Computed values

| Compound | Space group | Theory | Bulk modulus B_0 [GPa] |
|---|---|---|---|
| ReW₉ | P-1, no. 2 | DFT-r2SCAN | 326 |
| Y2InGe2 | P4/mbm | DFT-r2SCAN | 74 |
| Fe11Co7Al2 | P-4m2 | DFT-r2SCAN | 195 |
| AuCu3-type YIn3 | Pm-3m | DFT-r2SCAN | 61 |
| Mo₈Zr₁₈B₃ | C2/m, no. 12 | DFT-PBEsol | 141 |
| ZnBe₂Ni₄ | I4mm, no. 107 | DFT-PBEsol | 196 |
| Ta₂BiY₂LaO₁₂ | P2/c, no. 13 | DFT-r2SCAN | 139 |
| Hf₃B₂N₂ | P6₃/mmc, no. 194 | DFT-r2SCAN | 266 |
| LuB3 | Pmma | DFT-r2SCAN | 186 |
| RuLaGeF | P4/nmm, no. 129 | DFT-r2SCAN | 106 |
| ZrHf₃MgCa₃O₁₂ | P1, no. 1 | DFT-r2SCAN | 168 |
| HfPbO₄ | I4₁/a, no. 88 | DFT-r2SCAN | 180 |